Simulation summary

| Compound | System | Method | Remark | Result |
|---|---|---|---|---|
| clean (111) facet of Cu | reaction [C4H9S]* + Si(OH)(OtBu)3 → OH* + [C4H9S]Si(OtBu)3 (Si(OH)(OtBu)3 = tris(tert-butoxy)(hydroxy)silane) at a full inhibitor layer of butanethiol (bound by BuSH → C4H9S* + ½ H2; 6.1 per nm²), less one molecule per cell,, 1.48 nm² cell, gas at 10 Pa | transition-state theory on r²SCAN+rVV10 | not checked against measurements; a surface atom is drawn up, over an unknown barrier; an inhibitor lifts off the surface, over an unknown barrier; from a constrained structure, not a true saddle; with estimated vibrations | log10 of the prefactor of the reaction from the adsorbed state in s⁻¹ at 250 °C 14.1; lg(k/s⁻¹) for the reaction starting from the adsorbed state, 250 °C -24.0 |
| clean (110) facet of W | reaction [C5H7O2]* + Ru(tmm)(CO)3 → [C5H7O2]Ru(tmm)(CO)2* + CO (Ru(tmm)(CO)3 = tricarbonyl(trimethylenemethane)ruthenium) at a full inhibitor layer of acetylacetone (enol) (bound by Hacac → C5H7O2* + ½ H2; 2.7 per nm²), 1.48 nm² cell, gas at 10 Pa | transition-state theory on optB88-vdW//r²SCAN+rVV10 | not checked against measurements; a higher saddle may lie on the way; from a constrained structure, not a true saddle; the product can fall back, so it assumes a further step that takes 1 s; the top may be a constrained point on the way into the layer; with estimated vibrations | log10(r_net / s⁻¹) per site at 150 °C, competing reactions neglected -27.8; log10(r_net / s⁻¹) per site at 250 °C, competing reactions neglected -23.1; log10(r_net / s⁻¹) per site at 350 °C, competing reactions neglected -19.9 |
| clean (100)-oriented TiC surface | reaction HfCp(NMe2)3 → Hf(C5H5)(NMe2)2* + NMe2* (HfCp(NMe2)3 = (cyclopentadienyl)tris(dimethylamido)hafnium), 1.21 nm² cell | r²SCAN+rVV10 | this method missed its lab check on barriers; a higher saddle may lie on the way; crowded by its periodic images; the saddle covers only part of the step; the saddle may be that of another motion | activation energy from the adsorbed state 0.45 eV; transition-state energy relative to the separated reactants -1.20 eV |
| non-crystalline HfO2 with 6.7 surface OH groups per square nanometer | reaction ZnEt2 → ZnEt* + Et* (ZnEt2 = diethylzinc), 1.19 nm² cell | HSE06-D3(BJ)//r²SCAN+rVV10 | r2SCAN+rVV10 missed its lab check on barriers; one patch of a glass that a learned potential made | activation energy from the adsorbed state 0.57 eV; transition-state energy relative to the separated reactants -0.59 eV |
| model of the native oxide film on cobalt, wurtzite CoO(0001) with bridging OH at a surface density of 5.7 nm⁻² | tetrakis(dimethylamido)hafnium adsorbed on a full inhibitor layer of 3-hexyne (bound by hexyne + H* → C6H11*; 2.8 per nm²), less one molecule per cell,, 1.40 nm² cell, gas at 10 Pa | transition-state theory on rev-vdW-DF2//r²SCAN+rVV10 | not checked against measurements; it binds more strongly between the inhibitors; rates may be too high at low temperature; this method nearly closes the oxide's gap; with estimated vibrations | log10 of the equilibrium fractional coverage by the intact molecule at 250 °C, ignoring reactions -8.5 |
| clean (0001) facet of Ru | reaction AlH3(NMe3) → AlH2(NMe3)* + H* (AlH3(NMe3) = trihydrido(trimethylamine)aluminium) at a full inhibitor layer of butanethiol (bound by BuSH → C4H9S* + ½ H2; 5.7 per nm²), 1.57 nm² cell, gas at 10 Pa | transition-state theory on r²SCAN+rVV10 | not checked against measurements; from a constrained structure, not a true saddle; other bonds change too; the inhibitors move aside, over an unknown barrier; the top may be a constrained point on the way into the layer; with estimated vibrations | Arrhenius activation energy of the reaction from the adsorbed state at 250 °C 2.24 eV; log10 of the prefactor of the reaction from the adsorbed state in s⁻¹ at 250 °C 12.1; lg(k/s⁻¹) for the reaction starting from the adsorbed state, 250 °C -9.6; decadic logarithm of the reverse reaction rate constant, k in s⁻¹, at 250 °C -10.7; log10 γ (γ = reaction probability per collision) at 250 °C -23.9 |
| amorphous Si3N4 with surface densities of 4.3 NH2 and 4.3 NH per nm² | Si(NCO)4 adsorbed, 1.16 nm² cell | transition-state theory on ωB97M-V//r²SCAN+rVV10 | not checked against measurements; one patch of a glass that a learned potential made; the slab has a lower form | Arrhenius desorption activation energy of the intact molecule at 250 °C 0.97 eV; log10(k_des/s⁻¹) for molecular desorption at 150 °C 7.9; log10(k_des/s⁻¹) for molecular desorption at 250 °C 10.1; log10(k_des/s⁻¹) for molecular desorption at 350 °C 11.6; log10(k_des/s⁻¹) for molecular desorption at 450 °C 12.7 |
| Cu2O(100) with 5.6 bridging OH per nm² (a model of copper's native oxide), carrying the product of O-H* + MoO2Br2 → O-MoO2Br* + HBr | reaction MoO2Br* + H2 → MoHOBr(OH)*, 1.43 nm² cell | HSE06-D3(BJ)//r²SCAN+rVV10 | not checked against measurements; its electronic state is in doubt; the path was followed in a higher electronic state | ΔE_rxn (separated reactants → adsorbed products) 0.38 eV |
| fluorine-terminated TiN(111) with fluorine on every site that the next nitrogen layer would occupy | reaction F* + MoCl5 → Cl* + MoFCl4, 0.93 nm² cell, gas at 10 Pa | transition-state theory on optB88-vdW//r²SCAN+rVV10 | r2SCAN+rVV10 missed its lab check on sticking probabilities; an approximate top, which may be no true saddle; with estimated vibrations | log10(r_net / s⁻¹) per site at 150 °C, competing reactions neglected -6.7; log10(r_net / s⁻¹) per site at 250 °C, competing reactions neglected -5.7; log10(r_net / s⁻¹) per site at 350 °C, competing reactions neglected -4.9; log10(r_net / s⁻¹) per site at 450 °C, competing reactions neglected -4.4 |
| non-crystalline SiO2 with 4.1 surface OH groups per square nanometer | reaction [C4H12NSi]* + Mo(MeCp)(CO)2(NO) → [C4H12NSi]Mo(MeCp)(CO)(NO)* + CO (Mo(MeCp)(CO)2(NO) = dicarbonyl(methylcyclopentadienyl)(nitrosyl)molybdenum) at a full inhibitor layer of bis(dimethylamino)dimethylsilane (bound by SiMe2(NMe2)2 + H* → SiC4H12N* + C2H7N; 2.1 per nm²), 1.45 nm² cell, gas at 10 Pa | transition-state theory on rev-vdW-DF2//r²SCAN+rVV10 | not checked against measurements; an unconfirmed saddle; one patch of a glass that a learned potential made; the slab has a lower form; with estimated vibrations | lg(k/s⁻¹) for the reaction starting from the adsorbed state, 250 °C -4.8 |
| Si(100)-(2×1), with one H on each dimer atom, carrying the product of Si-H* + Ru(cymene)(chd) → Si-Ru(cymene)(chd·H)* | reaction Ru(cymene)(chd·H)* + H2 → RuH(cymene)* + chd·H2, 1.18 nm² cell | r²SCAN+rVV10 | the precursor's own reaction is doubtful | newly formed Ru-H bond length in the product 1.59 Å |
| bare Ta(110) | tetrakis(dimethylamido)hafnium adsorbed, 1.23 nm² cell | transition-state theory on r²SCAN+rVV10 | - | Arrhenius desorption activation energy of the intact molecule at 250 °C 3.48 eV; log10(ν_des / s⁻¹) for desorption of the intact molecule at 250 °C 22.5; log10(k_des/s⁻¹) for molecular desorption at 150 °C -19.0; log10(k_des/s⁻¹) for molecular desorption at 250 °C -11.0; log10(k_des/s⁻¹) for molecular desorption at 350 °C -5.7; log10(k_des/s⁻¹) for molecular desorption at 450 °C -1.8 |
| hydroxylated rutile-type SnO2(110) with 4.7 μ1-OH and 4.7 μ2-OH per nm² | HfCl4 adsorbed, 1.29 nm² cell | r²SCAN+rVV10 | sensitive to the slab's thickness | supercell dipole moment change due to adsorption, positive when the positive end points to the vacuum -0.92 e Å; zero-point correction to the adsorption energy, ΔE_ZPE -0.03 eV; entropy change on adsorption (harmonic approximation, 250 °C, 1 bar) -170 J/(mol K) |
| clean c-TaN(100), distorted | reaction HfCl4 → HfCl3* + Cl* at a full inhibitor layer of bis(dimethylamino)dimethylsilane (bound by SiMe2(NMe2)2 → SiC4H12N* + C2H6N*; 1.3 per nm²), 1.54 nm² cell, gas at 10 Pa | transition-state theory on r²SCAN+rVV10 | not checked against measurements; its electronic state is in doubt; the ideal slab's distortion is peculiar to this cell; with estimated vibrations | log10 of the prefactor of the reaction from the adsorbed state in s⁻¹ at 250 °C 13.1; lg(k/s⁻¹) for the reaction starting from the adsorbed state, 250 °C 3.9 |
| clean (110) facet of Mo | reaction Ta(NtBu)(NMe2)3 → Ta(NtBu)(NMe2)2* + NMe2* (Ta(NtBu)(NMe2)3 = (tert-butylimido)tris(dimethylamido)tantalum) at a full inhibitor layer of butanethiol (bound by BuSH → C4H9S* + ½ H2; 5.9 per nm²), less one molecule per cell,, 1.54 nm² cell | rev-vdW-DF2//r²SCAN+rVV10 | not checked against measurements; from a constrained structure, not a true saddle; its electronic state is in doubt; the inhibitors move aside, over an unknown barrier | activation energy from the adsorbed state 6.27 eV |
| bare WC(0001) with an outermost W layer | reaction Mo(CO)6 → Mo(CO)5* + CO*, 0.88 nm² cell, gas at 10 Pa | transition-state theory on optB88-vdW//r²SCAN+rVV10 | r2SCAN+rVV10 missed its lab check on sticking probabilities; a lower path may exist; with estimated vibrations | lg(k/s⁻¹) for the reaction starting from the adsorbed state, 250 °C -25.8 |
| amorphous WO3 with 4.1 OH per nm² (a model of tungsten's native oxide), carrying the product of Mo(C6H6)2 → Mo(C6H6)* + C6H6 | reaction Mo(C6H6)* + H2 → MoH(C6H6)* + H* (with that H on an atom that held the fragment), 1.46 nm² cell, gas at 10 Pa | transition-state theory on HSE06-D3(BJ)//r²SCAN+rVV10 | not checked against measurements; a higher saddle may lie on the way; a lower path may exist; a spin crossing wasn't calculated; its electronic state is in doubt; one patch of a glass that a learned potential made; the precursor's own reaction is doubtful; with estimated vibrations | lg(k/s⁻¹) for the reaction starting from the adsorbed state, 250 °C 3.3 |
| non-crystalline Al2O3 with 7.2 surface OH groups per square nanometer | reaction C7H18NO3Si* + H* → C7H19NO3Si at a full inhibitor layer of (3-aminopropyl)triethoxysilane (bound by APTES + H* → SiC7H18NO2* + C2H6O; 0.9 per nm²), 1.11 nm² cell | transition-state theory on rev-vdW-DF2//r²SCAN+rVV10 | r2SCAN+rVV10 missed its lab check on layers' densities and losses; one patch of a glass that a learned potential made; the slab has a lower form | kB T² d ln k_fwd/dT at 250 °C 0.64 eV; log10 of the forward reaction rate constant in s⁻¹, T = 250 °C 6.9; decadic logarithm of the reverse reaction rate constant, k in s⁻¹, at 250 °C 10.9; Arrhenius desorption energy E_des of the gaseous product, T = 250 °C 1.70 eV; log10(k_des/s⁻¹) of the gaseous product at 250 °C 3.3 |
| (0001) facet of wurtzite-type ZnO bearing 5.6 bridging hydroxyl (OH) groups per square nanometer | tetrakis(dimethylamido)hafnium adsorbed on a full inhibitor layer of (dimethylamino)trimethylsilane (bound by SiMe3(NMe2) + H* → SiC3H9* + C2H7N; 2.8 per nm²), less one molecule per cell,, 1.44 nm² cell, gas at 10 Pa | transition-state theory on rev-vdW-DF2//r²SCAN+rVV10 | not checked against measurements; the polar slab has an unscreened field; with estimated vibrations | log10 of the equilibrium fractional coverage by the intact molecule at 250 °C, ignoring reactions -8.5 |
| bare CoSi2(111) slab with a Si-Co-Si top trilayer | reaction MoCl5 → MoCl4* + Cl* at a full inhibitor layer of aniline (bound by aniline → C6H6N* + H*; 3.6 per nm²), less one molecule per cell,, 1.10 nm² cell | r²SCAN+rVV10 | not checked against measurements; from a constrained structure, not a true saddle | transition-state energy relative to the separated reactants -1.89 eV; activation energy from the adsorbed state 0.64 eV; TS energy on the inhibited surface relative to that on the uninhibited surface, each at its best site 1.37 eV |
| model native oxide of Mo: a-MoO3, 4.1 OH nm⁻² | reaction Ru(tmm)(CO)3 → Ru(tmm)(CO)2* + CO (Ru(tmm)(CO)3 = tricarbonyl(trimethylenemethane)ruthenium), 1.46 nm² cell | r²SCAN+rVV10 | not checked against measurements; one patch of a glass that a learned potential made | ΔE_rxn (separated reactants → adsorbed products) 0.23 eV; energy of the separated products relative to the separated reactants 0.41 eV |
| disordered RuO2 on Ru(0001) with an OH density of 3.8 nm⁻² (ruthenium native-oxide model) | dimethylbis(methylcyclopentadienyl)hafnium adsorbed, 1.57 nm² cell, gas at 10 Pa | transition-state theory on rev-vdW-DF2//r²SCAN+rVV10 | not checked against measurements; its electronic state is in doubt; one patch of a glass that a learned potential made | log10 of the equilibrium fractional coverage by the intact molecule at 250 °C, ignoring reactions -6.3 |
| Co(0001) at full monolayer H* coverage on fcc sites | Mo(CO)6 adsorbed, 0.84 nm² cell | RPBE//r²SCAN+rVV10 | not checked against measurements | adsorption energy for molecular (undissociated) adsorption, negative if favorable 0.26 eV |
| Si0.5Ge0.5(100), with OH on each dimer's Si and H on its Ge, on alternate sides of the row | bis(ethylcyclopentadienyl)ruthenium adsorbed, 1.22 nm² cell | transition-state theory on ωB97M-V//r²SCAN+rVV10 | not checked against measurements; one random arrangement of the alloy | Arrhenius desorption activation energy of the intact molecule at 250 °C 0.93 eV; log10(k_des/s⁻¹) for molecular desorption at 150 °C 6.3; log10(k_des/s⁻¹) for molecular desorption at 250 °C 8.5; log10(k_des/s⁻¹) for molecular desorption at 350 °C 9.9; log10(k_des/s⁻¹) for molecular desorption at 450 °C 10.9 |